PBEsol on HSE06 geometries gives the complex formed by a P atom occupying a Si lattice site and an As atom occupying a Si lattice site in alpha-quartz silicon dioxide in P3₂21 (charge -1, spin 1/2, about C1 symmetry, nucleus: O with 1 Si at 1.57 Å and 1 As at 1.93 Å, 1.93 Å from the atom with the most spin) (remark: this charge is never the stable one) a ¹⁷O isotropic hyperfine coupling constant of -16.3 MHz, a ¹⁷O dipolar hyperfine coupling T (A∥ = a_iso + 2T) of -10.0 MHz, a C_Q(¹⁷O) of -3.09 MHz and an integrated spin magnetization in the atom's Voronoi volume of 0.072 electrons.

r2SCAN on HSE06 geometries gives the complex formed by a H interstitial and a H interstitial in α-aluminium oxide (charge +1, spin 1/2, about C1 symmetry, nucleus: O with 4 Al at 1.88 to 2.01 Å and 1 H at 1.93 Å, 1.93 Å from the atom with the most spin) (remark: this charge is never the stable one; in a test radical the isotropic part was over 25% off the all-electron value) a ¹⁷O isotropic hyperfine coupling constant of -38.8 MHz and a ¹⁷O dipolar hyperfine coupling T (A∥ = a_iso + 2T) of -11.7 MHz.

PBEsol on HSE06 geometries predicts that a C atom occupying an O lattice site in HZO (HfZrO₄) in Pc (polar orthorhombic phase, Hf and Zr in alternate (001) planes, charge -1, spin 1/2, on the O site with 2 Hf and 2 Zr at a mean 2.19 Å, about C1 symmetry, nucleus: O with 2 Hf at 2.08 to 2.11 Å and 1 Zr at 2.14 Å, 4.27 Å from the atom with the most spin) (remark: this charge is never the stable one) has a ¹⁷O isotropic hyperfine coupling constant of -8.29 MHz, a ¹⁷O dipolar hyperfine coupling T (A∥ = a_iso + 2T) of -3.16 MHz, a C_Q(¹⁷O) of 1.58 MHz and an integrated spin magnetization in the atom's Voronoi volume of 0.019 electrons.

PBEsol on HSE06 geometries predicts that Ca on In's site in bixbyite In2O3 in Ia-3 (charge +1, spin 1, on the In site with 6 O at a mean 2.18 Å, about Ci symmetry, nucleus: O with 2 In at 2.15 to 2.23 Å and 1 Ca at 2.37 Å, with the most spin, mean of 2 alike) (remark: a lower, rearranged state exists) has a ¹⁷O isotropic hyperfine coupling constant of -9.36 MHz, a ¹⁷O dipolar hyperfine coupling T (A∥ = a_iso + 2T) of -36.4 MHz, a C_Q(¹⁷O) of -7.86 MHz and an integrated spin magnetization in the atom's Voronoi volume of 0.495 electrons.

PBEsol on HSE06 geometries gives B on Si's site in HfSiO4 in I41/amd (charge +1, spin 1, about C2v symmetry, nucleus: O with 1 Si at 1.63 Å and 2 Hf at 2.07 to 2.39 Å, 2.82 Å from the atom with the most spin, mean of 2 alike) (remark: a lower, rearranged state exists; another electronic state than HSE06's) a ¹⁷O isotropic hyperfine coupling constant of 0.08 MHz, a ¹⁷O dipolar hyperfine coupling T (A∥ = a_iso + 2T) of 1.27 MHz and an integrated spin magnetization in the atom's Voronoi volume of 0.036 electrons.

r2SCAN on HSE06 geometries gives Al on Ga's site next to a vacancy of Ga in β-Ga2O3 in C2/m (charge -1, spin 1, on the Ga site with 4 O at a mean 1.84 Å and the Ga site with 4 O at a mean 1.84 Å, about C2h symmetry, nucleus: O with 2 Ga at 1.97 Å, with the most spin, mean of 2 alike) (remark: in a test radical the isotropic part was over 25% off the all-electron value) a ¹⁷O isotropic hyperfine coupling constant of -51.0 MHz and a ¹⁷O dipolar hyperfine coupling T (A∥ = a_iso + 2T) of -65.0 MHz.

PBEsol on HSE06 geometries predicts that the complex formed by a vacancy on the O sublattice and a Ti atom occupying a Hf lattice site in monoclinic hafnium dioxide in P2₁/c (charge -2, spin 1, on the O site with 4 Hf at a mean 2.20 Å, about C1 symmetry, nucleus: O with 2 Hf at 1.98 to 2.04 Å and 1 Ti at 2.17 Å, 2.17 Å from the atom with the most spin) has a ¹⁷O isotropic hyperfine coupling constant of 2.86 MHz, a ¹⁷O dipolar hyperfine coupling T (A∥ = a_iso + 2T) of -0.70 MHz and an integrated spin magnetization in the atom's Voronoi volume of 0.034 electrons.

r2SCAN on HSE06 geometries predicts that In on Zn's site next to a vacancy of Zn in wurtzite ZnO in P63mc (charge +1, spin 1, about Cs symmetry, nucleus: O with 4 Zn at 1.96 to 1.98 Å, 3.02 Å from the atom with the most spin, mean of 2 alike) (remark: in a test radical the isotropic part was over 25% off the all-electron value) has a ¹⁷O isotropic hyperfine coupling constant of -2.14 MHz and a ¹⁷O dipolar hyperfine coupling T (A∥ = a_iso + 2T) of -3.47 MHz.

HSE06 hybrid DFT gives Mn on Ga's site in InGaZnO4 in P2/m (Ga and Zn ordered in rows, charge +1, spin 3/2, about Cs symmetry, nucleus: O with 1 Mn at 1.85 Å, 1 Ga at 1.90 Å and 1 Zn at 2.07 Å, 1.85 Å from the atom with the most spin, mean of 2 alike) a ¹⁷O isotropic hyperfine coupling constant of -10.6 MHz, a ¹⁷O dipolar hyperfine coupling T (A∥ = a_iso + 2T) of 4.57 MHz, a C_Q(¹⁷O) of 5.81 MHz, an asymmetry parameter of the electric-field-gradient (EFG) tensor of 0.21, an integrated spin magnetization in the atom's Voronoi volume of 0.037 electrons and an atomic s spin population ρ_s (PAW sphere) of 0.003 electrons.

PBEsol on HSE06 geometries gives an Al atom occupying a Ti lattice site in rutile (titania) (charge +1, spin 1, about Cs symmetry, nucleus: O with 2 Ti at 1.87 to 2.06 Å and 1 Al at 1.92 Å, 2.66 Å from the atom with the most spin) a ¹⁷O isotropic hyperfine coupling constant of -5.09 MHz, a ¹⁷O dipolar hyperfine coupling T (A∥ = a_iso + 2T) of 3.44 MHz, a C_Q(¹⁷O) of -1.71 MHz and an integrated spin magnetization in the atom's Voronoi volume of 0.084 electrons.

HSE06 hybrid DFT gives the complex formed by a H interstitial and a vacancy on the O sublattice in α-quartz germanium oxide in P3₁21 (charge 0, spin 1/2, about C1 symmetry, nucleus: O with 2 Ge at 1.73 to 1.78 Å, 3.97 Å from the atom with the most spin) (remark: this charge is never the stable one) a ¹⁷O isotropic hyperfine coupling constant of -62.7 MHz, a ¹⁷O dipolar hyperfine coupling T (A∥ = a_iso + 2T) of -10.5 MHz, a C_Q(¹⁷O) of -6.94 MHz, an asymmetry parameter of the electric-field-gradient (EFG) tensor of 0.55, an integrated spin magnetization in the atom's Voronoi volume of 0.062 electrons and an atomic s spin population ρ_s (PAW sphere) of 0.007 electrons.

r2SCAN on HSE06 geometries predicts that a Ti atom occupying a Zr lattice site in monoclinic zirconium oxide in P2₁/c (charge +1, spin 1/2, about C1 symmetry, nucleus: O with 1 Ti at 2.07 Å and 2 Zr at 2.26 to 2.30 Å, with the most spin) (remark: a lower, rearranged state exists; in a test radical the isotropic part was over 25% off the all-electron value) has a ¹⁷O isotropic hyperfine coupling constant of -88.4 MHz and a ¹⁷O dipolar hyperfine coupling T (A∥ = a_iso + 2T) of -110 MHz.

PBEsol on HSE06 geometries gives the complex formed by a vacancy on the N sublattice and an O-on-N antisite in sinoite (disilicon dinitride oxide) (charge -1, spin 1/2, about C1 symmetry, nucleus: O with 2 Si at 1.63 to 1.65 Å, part of the defect, 2.59 Å from the atom with the most spin) a ¹⁷O isotropic hyperfine coupling constant of -28.0 MHz, a ¹⁷O dipolar hyperfine coupling T (A∥ = a_iso + 2T) of -1.69 MHz, a C_Q(¹⁷O) of -4.80 MHz and an integrated spin magnetization in the atom's Voronoi volume of 0.025 electrons.

DD-PBE0 on HSE06 geometries predicts that interstitial O in hexagonal La2O3 in P-3m1 (charge -1, spin 1/2, about C2h symmetry, nucleus: O with 6 O at 2.45 to 2.63 Å and 6 La at 2.65 to 2.69 Å, part of the defect and with the most spin) (remark: this charge is never the stable one) has a ¹⁷O isotropic hyperfine coupling constant of -37.7 MHz, a ¹⁷O dipolar hyperfine coupling T (A∥ = a_iso + 2T) of -115 MHz, a C_Q(¹⁷O) of -13.9 MHz and an integrated spin magnetization in the atom's Voronoi volume of 0.759 electrons.